DFT results

[r2SCAN] SrAgSn3 (space group I4mm): ⟨q_Bader⟩(Sr) = 1.45 e, ⟨q_Bader⟩(Ag) = -0.57 e, ⟨q_Bader⟩(Sn) = -0.29 e
[r2SCAN+rVV10] Pb3 Sn1 Te4 (space group P4/mmm, no. 123): ⟨q_Bader⟩(Pb) = 0.76 e, ⟨q_Bader⟩(Sn) = 0.71 e, ⟨q_Bader⟩(Te) = -0.75 e
[r2SCAN+U+rVV10] Br5 I1 V2 (space group P1, no. 1): ⟨q_Bader⟩(V) = 1.58 e, ⟨q_Bader⟩(I) = -0.42 e, ⟨q_Bader⟩(Br) = -0.55 e
[r2SCAN+rVV10] Tl2TeO2F4 (space group C2/m): ⟨q_Bader⟩(Tl) = 0.88 e, ⟨q_Bader⟩(Te) = 3.52 e, ⟨q_Bader⟩(O) = -1.15 e, ⟨q_Bader⟩(F) = -0.74 e